{"compound": "ordered Mo0.5W0.5O3", "space_group": "P4mm, no. 99", "system": "neutral W vacancy, 32-atom simulation cell", "method": "GGA-PBE", "average displacement of first-nearest-neighbor atoms away from the defect site [Å]": 0.005, "maximum host-atom displacement Δr_max [Å]": 0.294}
{"compound": "Nb2AlC MAX phase", "system": "neutral C vacancy, 32-atom simulation cell", "method": "GGA-PBE", "average displacement of first-nearest-neighbor atoms away from the defect site [Å]": 0.009, "maximum host-atom displacement Δr_max [Å]": 0.019}
{"compound": "L12 Pd3Fe", "system": "neutral Pd vacancy, 32-atom simulation cell", "method": "GGA-PBEsol", "average displacement of first-nearest-neighbor atoms away from the defect site [Å]": -0.049, "maximum host-atom displacement Δr_max [Å]": 0.068}
{"compound": "Al2GaP3", "space_group": "P3m1, no. 156", "system": "neutral Al antisite on the P site (next to 4 Al), 24-atom simulation cell", "method": "GGA-PBE", "average displacement of first-nearest-neighbor atoms away from the defect site [Å]": 0.157, "maximum host-atom displacement Δr_max [Å]": 0.199}